## the gas-phase silylation ZnCl2 + SiHCl3 → Zn(SiCl3)Cl + HCl
transition-state theory with Eckart tunneling on r2SCAN-D4//ωB97X-D3(BJ) results
remark: not checked against measurements
log10 of the bimolecular rate constant in cm³/(molecule·s) at 100 °C (high-pressure limit): -37.8
log10 of the bimolecular rate constant in cm³/(molecule·s) at 200 °C (high-pressure limit): -32.5
log10 of the bimolecular rate constant in cm³/(molecule·s) at 300 °C (high-pressure limit): -29.0
log10 of the bimolecular rate constant in cm³/(molecule·s) at 400 °C (high-pressure limit): -26.6